{"compound": "MgHf2C", "space_group": "R3m, no. 160", "system": "Si at the C position, 1 in 7", "method": "r²SCAN+SOC", "remark": "doubtful: it includes the strain energy of another functional's geometry", "substitutional energy [eV]": 2.69}
{"compound": "SrLa2ZrO6", "space_group": "R3", "system": "V substituting for Zr, 1 in 4", "method": "PBEsol", "substitutional energy [eV]": 3.84}
{"compound": "Ca3GeS4", "space_group": "Pmm2, no. 25", "system": "P at the S position (next to 2 Ca and 4 Ge), 1 in 16", "method": "PBEsol", "substitutional energy [eV]": 1.79}
{"compound": "SrCu", "space_group": "P63/mmc, no. 194", "system": "Pd at the Cu position (site 2 of 2), 1 in 16", "method": "HSE06", "substitutional energy [eV]": -1.24}
{"compound": "Ta2CuS4", "space_group": "P3m1", "system": "Br substituting for S (site 4 of 4), 1 in 16", "method": "r²SCAN+D3(BJ)", "substitutional energy [eV]": 1.13}
{"compound": "PdAuSn4", "space_group": "P4/mmm, no. 123", "system": "Sb at the Sn position, 1 in 16", "method": "SevenNet-l3i5 (machine-learned potential)", "substitutional energy [eV]": 0.22}
{"compound": "ordered W1.5Mo1.5Pt", "space_group": "P4mm, no. 99", "system": "Ga at the Pt position (next to 4 Mo and 8 W), 1 in 8", "method": "HSE06", "remark": "doubtful: it includes the strain energy of another functional's geometry", "substitutional energy [eV]": 0.34}
{"compound": "AgAlGeSe4", "space_group": "I-4", "system": "As substituting for Se, 1 in 20", "method": "PBEsol", "substitutional energy [eV]": 1.58}